Relaxed structures from a DFT study of interstitial Na at the 90° Shockley partial in Ge (Fd-3m)

They can include metastable forms and reference structures, such as a clean host or a free molecule. Learned potentials proposed many of the starting structures, and made any amorphous part.

The defect in the dipole's cell (Ge576Na, charge +3), relaxed in r2SCAN:
577
Lattice="19.6782 -19.7375 0.0104 21.9969 19.7375 -0.0297 0 0 16.0607" pbc="T T T"
Ge 20.506 -16.853 0.014
Ge 22.791 -16.018 0.013
Ge 15.736 -13.561 0.01
Ge 22.694 -13.556 0.008
Ge 18.054 -12.737 0.011
Ge 24.975 -12.694 0.005
Ge 11.011 -10.285 0.014
Ge 18.017 -10.268 0.008
Ge 24.946 -10.248 0.002
Ge 20.338 -9.455 0.005
Ge 20.364 -6.99 0.007
Ge 27.27 -6.991 -0.007
Ge 15.729 -6.16 0.001
Ge 22.687 -6.175 0.002
Ge 29.581 -6.192 0.014
Ge 8.618 -6.143 0.008
Ge 8.533 -3.667 -0.002
Ge 15.83 -3.689 0.003
Ge 22.78 -3.713 0.005
Ge 29.619 -3.743 0.027
Ge 3.839 -2.877 0.021
Ge 18.2 -2.881 0.001
Ge 25.111 -2.913 -0.003
Ge 18.513 -0.426 0.009
Ge 1.138 0.415 0.03
Ge 20.844 0.417 -0.012
Ge 35.539 2.821 0.006
Ge 7.675 2.918 -0.005
Ge 21.147 2.871 0.001
Ge 14.359 3.018 0.016
Ge 23.49 3.705 -0.002
Ge 30.626 3.67 0.039
Ge 37.84 3.709 -0.006
Ge 16.66 3.762 0.003
Ge 16.724 6.2 0.007
Ge 23.61 6.168 -0.001
Ge 30.649 6.157 0.009
Ge 33.015 6.949 -0.013
Ge 19.03 7.002 -0.002
Ge 25.95 6.98 -0.001
Ge 12.16 9.456 -0.014
Ge 19.054 9.453 0.002
Ge 25.986 9.45 -0.003
Ge 14.462 10.251 0.022
Ge 21.357 10.279 -0.007
Ge 28.318 10.265 0.008
Ge 21.324 12.74 -0.009
Ge 28.295 12.743 -0.005
Ge 16.731 13.494 -0.016
Ge 23.629 13.563 -0.011
Ge 23.531 16.026 -0.013
Ge 18.91 16.83 -0.017
Ge 31.939 -2.991 0.148
Ge 3.501 -0.412 0.082
Ge 7.954 0.449 0.072
Ge 14.438 12.685 0.055
Ge 13.924 0.641 0.275
Ge 32.596 -0.673 0.699
Ge 11.604 0.648 1.305
Ge 34.873 -0.648 1.741
Ge 11.043 3 1.842
Ge 12.2 -6.083 1.943
Ge 12.234 -3.579 1.876
Ge 8.719 7.066 1.938
Ge 17.051 -16.852 2.022
Ge 19.347 -16.015 2.023
Ge 19.233 -13.554 2.017
Ge 26.124 -13.525 1.998
Ge 14.508 -12.792 2.016
Ge 21.537 -12.733 2.013
Ge 14.501 -10.295 2.009
Ge 21.499 -10.272 2.01
Ge 28.377 -10.248 1.982
Ge 16.838 -9.464 2.017
Ge 30.693 -9.496 2.001
Ge 9.842 -9.433 2.026
Ge 23.803 -9.442 2.01
Ge 30.685 -7.076 2.008
Ge 16.87 -6.983 2.021
Ge 23.829 -6.988 2.01
Ge 9.847 -6.924 2.012
Ge 19.213 -6.173 2.016
Ge 26.141 -6.176 2.002
Ge 5.04 -3.687 2.035
Ge 19.317 -3.703 2.023
Ge 26.23 -3.721 2.008
Ge 35.239 -3.045 2.013
Ge 21.663 -2.88 2.012
Ge 28.542 -2.92 2.039
Ge 7.362 -2.827 2.043
Ge 14.676 -2.818 1.988
Ge 28.786 -0.458 1.959
Ge 21.936 -0.421 2
Ge 17.486 0.421 2.04
Ge 24.295 0.415 1.967
Ge 39.384 0.42 1.99
Ge 4.267 2.888 2.014
Ge 17.717 2.88 2.016
Ge 24.641 2.867 1.997
Ge 34.181 3.536 1.996
Ge 20.036 3.702 2.011
Ge 27.031 3.662 2.011
Ge 6.514 3.768 1.98
Ge 13.274 3.896 1.997
Ge 27.123 6.142 1.999
Ge 34.164 6.058 1.993
Ge 20.149 6.163 2.008
Ge 13.3 6.301 2.011
Ge 29.485 6.936 2.049
Ge 15.611 7.032 2.014
Ge 22.467 6.993 2.006
Ge 29.509 9.439 2.016
Ge 15.615 9.461 2.026
Ge 22.506 9.458 2.005
Ge 17.911 10.273 2.009
Ge 24.826 10.28 2.003
Ge 17.874 12.72 2.009
Ge 24.802 12.749 2.001
Ge 20.163 13.551 2.001
Ge 27.123 13.58 2.003
Ge 20.061 16.006 1.993
Ge 22.342 16.845 1.992
Ge 22.029 19.311 2.002
Ge 32.976 -6.288 2.101
Ge 15.174 -0.386 2.086
Ge 4.676 0.434 2.087
Ge 31.72 2.769 2.113
Ge 32.963 -3.863 2.163
Ge 7.088 -0.356 2.197
Ge 31.141 0.324 2.443
Ge 11.741 -0.358 3.606
Ge 35.784 0.36 3.845
Ge 11.132 -2.766 3.91
Ge 38.191 -0.439 3.939
Ge 27.662 0.387 3.942
Ge 9.892 3.853 3.863
Ge 9.873 6.277 3.923
Ge 20.514 -16.849 4.031
Ge 22.797 -16.012 4.031
Ge 15.727 -13.58 4.019
Ge 22.689 -13.557 4.022
Ge 18.048 -12.749 4.021
Ge 24.979 -12.73 4.016
Ge 11.008 -10.301 4.027
Ge 18.018 -10.28 4.02
Ge 24.936 -10.283 4.014
Ge 20.34 -9.461 4.017
Ge 27.231 -9.469 3.997
Ge 13.335 -9.429 4.008
Ge 20.372 -6.996 4.018
Ge 27.231 -7.04 4.009
Ge 13.35 -6.925 3.985
Ge 29.543 -6.311 4.01
Ge 22.692 -6.17 4.015
Ge 8.687 -6.055 4.031
Ge 15.71 -6.133 4.026
Ge 29.566 -3.905 4.026
Ge 36.346 -3.782 4.05
Ge 15.784 -3.65 4.036
Ge 22.796 -3.709 4.013
Ge 8.675 -3.534 4.023
Ge 3.81 -2.887 4.032
Ge 18.175 -2.867 4.031
Ge 25.117 -2.888 4.009
Ge 3.483 -0.421 4.037
Ge 25.348 -0.43 3.986
Ge 1.159 0.424 4.013
Ge 20.854 0.415 4.042
Ge 28.163 2.817 4.04
Ge 35.492 2.829 3.981
Ge 14.293 2.907 3.982
Ge 21.159 2.872 4.017
Ge 7.624 3.018 4.014
Ge 16.605 3.709 4.018
Ge 23.505 3.701 4.008
Ge 37.815 3.688 3.987
Ge 16.701 6.165 4.021
Ge 23.623 6.171 4.009
Ge 33.001 6.926 4.01
Ge 19.011 6.979 4.013
Ge 25.965 6.987 4.006
Ge 12.162 7.07 4.015
Ge 19.043 9.434 4.013
Ge 12.154 9.489 4.021
Ge 26.006 9.466 4.006
Ge 14.47 10.24 4.041
Ge 21.346 10.267 4.013
Ge 28.343 10.3 4.015
Ge 21.314 12.729 4.009
Ge 28.343 12.796 4.006
Ge 16.728 13.512 4.027
Ge 23.618 13.552 4.006
Ge 23.511 16.013 4
Ge 18.912 16.843 3.999
Ge 18.488 -0.411 4.091
Ge 14.032 0.445 4.065
Ge 30.606 3.576 4.147
Ge 30.648 6.083 4.08
Ge 14.453 12.664 4.076
Ge 31.801 -3.018 4.182
Ge 8.052 0.63 4.299
Ge 31.23 -0.675 4.749
Ge 10.361 0.637 5.34
Ge 28.901 -0.649 5.754
Ge 39.362 0.41 5.943
Ge 10.924 2.979 5.871
Ge 17.019 -16.863 6.031
Ge 19.324 -16.029 6.035
Ge 19.221 -13.565 6.032
Ge 26.123 -13.51 6.038
Ge 14.553 -12.741 6.026
Ge 21.527 -12.744 6.031
Ge 14.525 -10.262 6.013
Ge 21.488 -10.283 6.028
Ge 28.384 -10.259 6
Ge 23.792 -9.461 6.02
Ge 30.686 -9.464 6.036
Ge 9.84 -9.443 6.036
Ge 16.857 -9.448 6.024
Ge 16.887 -6.977 6.022
Ge 23.812 -7.01 6.024
Ge 30.679 -7.042 6.043
Ge 9.846 -6.938 6.033
Ge 19.227 -6.169 6.023
Ge 26.117 -6.209 6.016
Ge 12.193 -6.092 6.009
Ge 26.176 -3.771 6.021
Ge 5.024 -3.708 6.028
Ge 19.338 -3.705 6.024
Ge 12.221 -3.59 5.984
Ge 28.479 -3.029 6.008
Ge 21.683 -2.877 6.022
Ge 35.174 -2.928 6.027
Ge 7.326 -2.822 6.02
Ge 34.896 -0.459 5.953
Ge 21.982 -0.422 6.033
Ge 24.316 0.421 6.014
Ge 4.273 2.901 6.028
Ge 17.702 2.873 6.029
Ge 24.635 2.876 6.022
Ge 13.233 3.741 5.998
Ge 20.033 3.695 6.02
Ge 27.005 3.689 6.023
Ge 34.316 3.667 6.023
Ge 6.526 3.791 6.043
Ge 34.231 6.144 6.013
Ge 13.268 6.187 6.007
Ge 20.147 6.159 6.021
Ge 27.113 6.16 6.021
Ge 8.734 7.045 5.957
Ge 15.576 6.987 6.029
Ge 22.469 6.983 6.017
Ge 15.597 9.428 6.046
Ge 22.506 9.449 6.017
Ge 29.502 9.453 6.028
Ge 17.901 10.241 6.021
Ge 24.827 10.267 6.015
Ge 17.877 12.686 6.019
Ge 24.798 12.736 6.011
Ge 20.158 13.552 6.014
Ge 27.116 13.562 6.012
Ge 20.065 16.014 6.011
Ge 22.349 16.85 6.009
Ge 22.047 19.32 5.983
Ge 32.98 -6.272 6.088
Ge 32.956 -3.849 6.145
Ge 14.63 -2.817 6.067
Ge 6.809 -0.384 6.129
Ge 4.509 0.432 6.068
Ge 17.31 0.427 6.098
Ge 31.992 2.802 6.133
Ge 29.467 6.965 6.052
Ge 14.887 -0.348 6.205
Ge 32.622 0.393 6.437
Ge 10.23 -0.391 7.619
Ge 10.856 -2.803 7.916
Ge 27.941 0.347 7.852
Ge 36.046 0.379 7.922
Ge 9.893 3.84 7.912
Ge 20.507 -16.853 8.043
Ge 22.792 -16.018 8.043
Ge 15.734 -13.563 8.04
Ge 22.693 -13.557 8.038
Ge 18.052 -12.737 8.041
Ge 24.975 -12.694 8.036
Ge 11.009 -10.295 8.045
Ge 18.018 -10.267 8.038
Ge 24.946 -10.249 8.032
Ge 13.345 -9.454 8.022
Ge 20.34 -9.452 8.035
Ge 27.249 -9.435 8.008
Ge 13.376 -6.966 8
Ge 20.37 -6.986 8.037
Ge 27.268 -6.993 8.024
Ge 15.729 -6.161 8.031
Ge 22.694 -6.166 8.032
Ge 29.576 -6.194 8.045
Ge 8.618 -6.144 8.038
Ge 36.326 -3.799 8.01
Ge 8.534 -3.667 8.029
Ge 15.831 -3.69 8.033
Ge 22.801 -3.7 8.035
Ge 18.201 -2.881 8.031
Ge 25.132 -2.879 8.025
Ge 18.517 -0.426 8.038
Ge 25.517 -0.433 7.959
Ge 38.349 -0.437 7.982
Ge 20.85 0.415 8.017
Ge 28.21 2.814 7.986
Ge 35.527 2.817 8.03
Ge 7.675 2.918 8.026
Ge 21.153 2.87 8.031
Ge 14.357 3.018 8.046
Ge 23.498 3.701 8.028
Ge 37.83 3.707 8.022
Ge 16.659 3.763 8.033
Ge 30.653 6.091 8.041
Ge 16.724 6.201 8.037
Ge 23.614 6.166 8.029
Ge 9.865 6.262 7.966
Ge 33 6.938 8.017
Ge 12.166 7.035 8.009
Ge 19.029 7.002 8.029
Ge 25.954 6.976 8.03
Ge 25.989 9.447 8.028
Ge 12.16 9.456 8.016
Ge 19.054 9.453 8.032
Ge 21.357 10.279 8.024
Ge 28.32 10.261 8.037
Ge 21.324 12.74 8.021
Ge 28.296 12.74 8.025
Ge 16.726 13.502 8.014
Ge 23.63 13.563 8.019
Ge 23.532 16.026 8.016
Ge 18.901 16.831 8.014
Ge 29.61 -3.748 8.055
Ge 3.84 -2.877 8.05
Ge 3.503 -0.412 8.111
Ge 1.141 0.416 8.058
Ge 7.954 0.449 8.102
Ge 30.621 3.588 8.064
Ge 14.461 10.252 8.053
Ge 14.435 12.686 8.087
Ge 31.92 -2.983 8.182
Ge 13.922 0.641 8.305
Ge 32.486 -0.642 8.718
Ge 11.603 0.648 9.336
Ge 34.803 -0.638 9.75
Ge 12.234 -3.579 9.905
Ge 11.042 3 9.873
Ge 17.051 -16.853 10.046
Ge 19.233 -13.554 10.045
Ge 26.124 -13.525 10.028
Ge 14.506 -12.793 10.045
Ge 21.537 -12.733 10.043
Ge 14.501 -10.296 10.038
Ge 21.5 -10.271 10.04
Ge 28.376 -10.249 10.012
Ge 16.839 -9.464 10.047
Ge 30.692 -9.497 10.031
Ge 23.804 -9.441 10.04
Ge 30.683 -7.078 10.036
Ge 23.831 -6.986 10.039
Ge 9.847 -6.926 10.042
Ge 19.215 -6.172 10.045
Ge 26.141 -6.172 10.032
Ge 12.199 -6.084 9.972
Ge 26.233 -3.717 10.034
Ge 35.224 -3.027 10.039
Ge 21.669 -2.877 10.037
Ge 14.675 -2.818 10.017
Ge 28.809 -0.454 9.983
Ge 21.959 -0.419 10.018
Ge 24.328 0.407 9.962
Ge 39.386 0.42 10.007
Ge 4.267 2.888 10.044
Ge 17.716 2.88 10.045
Ge 24.658 2.861 10.023
Ge 34.177 3.534 10.025
Ge 20.037 3.702 10.037
Ge 27.052 3.65 10.016
Ge 6.515 3.768 10.01
Ge 13.273 3.896 10.027
Ge 27.131 6.132 10.026
Ge 34.163 6.056 10.019
Ge 20.149 6.162 10.037
Ge 13.3 6.301 10.041
Ge 15.611 7.031 10.044
Ge 22.467 6.993 10.033
Ge 8.719 7.066 9.968
Ge 29.511 9.431 10.043
Ge 22.506 9.458 10.034
Ge 17.91 10.273 10.037
Ge 24.826 10.28 10.031
Ge 17.874 12.72 10.033
Ge 24.803 12.749 10.03
Ge 20.163 13.551 10.029
Ge 27.123 13.581 10.031
Ge 20.061 16.006 10.018
Ge 22.342 16.845 10.02
Ge 22.03 19.311 10.027
Ge 19.347 -16.015 10.051
Ge 9.842 -9.435 10.053
Ge 16.872 -6.983 10.051
Ge 32.972 -6.283 10.132
Ge 5.041 -3.687 10.064
Ge 19.322 -3.701 10.051
Ge 28.545 -2.915 10.07
Ge 7.363 -2.827 10.073
Ge 15.173 -0.386 10.114
Ge 4.678 0.435 10.117
Ge 17.484 0.421 10.066
Ge 31.717 2.764 10.136
Ge 29.492 6.926 10.062
Ge 15.615 9.46 10.055
Ge 32.953 -3.857 10.191
Ge 7.09 -0.356 10.227
Ge 31.099 0.358 10.449
Ge 11.74 -0.358 11.636
Ge 35.797 0.358 11.831
Ge 11.132 -2.766 11.94
Ge 27.644 0.391 11.942
Ge 9.891 3.853 11.894
Ge 15.73 -13.579 12.047
Ge 24.979 -12.73 12.046
Ge 18.019 -10.28 12.049
Ge 24.936 -10.283 12.044
Ge 20.34 -9.461 12.047
Ge 27.231 -9.469 12.027
Ge 13.336 -9.427 12.037
Ge 20.372 -6.996 12.047
Ge 27.231 -7.04 12.038
Ge 13.35 -6.923 12.015
Ge 29.544 -6.313 12.041
Ge 22.691 -6.17 12.044
Ge 22.794 -3.709 12.042
Ge 25.115 -2.889 12.034
Ge 25.336 -0.43 12.007
Ge 38.202 -0.439 11.955
Ge 1.159 0.424 12.038
Ge 35.502 2.827 11.998
Ge 14.293 2.907 12.012
Ge 21.159 2.871 12.042
Ge 7.624 3.018 12.044
Ge 16.605 3.708 12.047
Ge 23.505 3.7 12.025
Ge 37.823 3.689 12.014
Ge 23.623 6.17 12.035
Ge 9.873 6.276 11.953
Ge 33.003 6.93 12.036
Ge 19.011 6.979 12.042
Ge 25.965 6.986 12.026
Ge 12.163 7.069 12.046
Ge 19.043 9.434 12.041
Ge 26.006 9.466 12.033
Ge 21.347 10.267 12.041
Ge 28.343 10.3 12.038
Ge 21.315 12.728 12.038
Ge 28.343 12.796 12.034
Ge 23.618 13.552 12.035
Ge 23.511 16.013 12.028
Ge 18.914 16.842 12.025
Ge 20.514 -16.849 12.059
Ge 22.797 -16.012 12.061
Ge 22.689 -13.557 12.052
Ge 18.05 -12.749 12.05
Ge 11.009 -10.299 12.056
Ge 8.687 -6.055 12.06
Ge 15.711 -6.132 12.055
Ge 29.569 -3.907 12.052
Ge 36.348 -3.784 12.062
Ge 15.784 -3.65 12.064
Ge 8.675 -3.534 12.053
Ge 3.811 -2.887 12.061
Ge 18.176 -2.866 12.057
Ge 3.484 -0.421 12.065
Ge 18.489 -0.41 12.114
Ge 14.033 0.445 12.094
Ge 20.855 0.415 12.055
Ge 28.166 2.819 12.064
Ge 30.649 6.092 12.104
Ge 16.701 6.164 12.051
Ge 12.154 9.488 12.051
Ge 14.47 10.24 12.07
Ge 14.454 12.663 12.102
Ge 16.729 13.511 12.051
Ge 31.796 -3.003 12.214
Ge 30.613 3.587 12.165
Ge 8.052 0.629 12.33
Ge 31.234 -0.647 12.761
Ge 10.361 0.637 13.371
Ge 28.835 -0.669 13.763
Ge 10.924 2.979 13.902
Ge 14.528 -10.257 14.042
Ge 28.385 -10.258 14.031
Ge 26.115 -6.213 14.046
Ge 12.193 -6.091 14.039
Ge 26.168 -3.776 14.048
Ge 12.221 -3.589 14.014
Ge 28.475 -3.05 14.038
Ge 21.677 -2.879 14.049
Ge 7.326 -2.822 14.05
Ge 35.002 -0.486 13.962
Ge 24.282 0.43 14.02
Ge 39.368 0.411 13.965
Ge 24.62 2.882 14.048
Ge 13.234 3.74 14.028
Ge 20.033 3.695 14.047
Ge 26.988 3.699 14.033
Ge 13.269 6.186 14.038
Ge 27.106 6.168 14.048
Ge 34.24 6.157 14.039
Ge 8.734 7.045 13.987
Ge 22.469 6.983 14.044
Ge 22.505 9.449 14.047
Ge 17.902 10.24 14.05
Ge 24.826 10.267 14.043
Ge 17.879 12.685 14.045
Ge 24.797 12.736 14.04
Ge 20.159 13.551 14.043
Ge 27.115 13.562 14.041
Ge 20.067 16.013 14.037
Ge 22.351 16.849 14.037
Ge 22.051 19.32 14.01
Ge 17.022 -16.862 14.059
Ge 19.327 -16.028 14.065
Ge 19.222 -13.565 14.062
Ge 26.123 -13.509 14.068
Ge 14.562 -12.734 14.055
Ge 21.528 -12.745 14.061
Ge 21.487 -10.284 14.058
Ge 23.792 -9.463 14.05
Ge 30.687 -9.464 14.067
Ge 9.841 -9.44 14.064
Ge 16.86 -9.446 14.054
Ge 16.887 -6.976 14.052
Ge 23.809 -7.012 14.054
Ge 30.682 -7.042 14.072
Ge 9.846 -6.935 14.063
Ge 32.984 -6.272 14.115
Ge 19.226 -6.17 14.053
Ge 5.023 -3.708 14.058
Ge 19.333 -3.706 14.053
Ge 35.19 -2.955 14.053
Ge 14.631 -2.817 14.097
Ge 21.959 -0.422 14.056
Ge 4.506 0.432 14.099
Ge 17.312 0.427 14.125
Ge 32.036 2.841 14.141
Ge 4.272 2.901 14.058
Ge 17.703 2.872 14.058
Ge 34.359 3.683 14.05
Ge 6.525 3.791 14.073
Ge 20.146 6.159 14.05
Ge 15.576 6.986 14.059
Ge 29.457 6.979 14.066
Ge 15.598 9.427 14.075
Ge 29.499 9.465 14.055
Ge 32.959 -3.849 14.164
Ge 6.808 -0.384 14.16
Ge 14.889 -0.348 14.233
Ge 32.755 0.378 14.395
Ge 10.23 -0.391 15.65
Na 30.404 0.861 15.722
Ge 10.856 -2.803 15.947
Ge 27.751 0.326 15.904
Ge 9.893 3.84 15.942
Ge 27.251 -9.433 16.038
Ge 13.377 -6.963 16.03
Ge 36.339 -3.809 16.042
Ge 25.381 -0.462 15.999
Ge 38.376 -0.436 16.014
Ge 36.079 0.385 15.959
Ge 28.147 2.841 16.022
Ge 9.866 6.262 15.997
Ge 12.166 7.035 16.04
Ge 13.348 -9.45 16.053
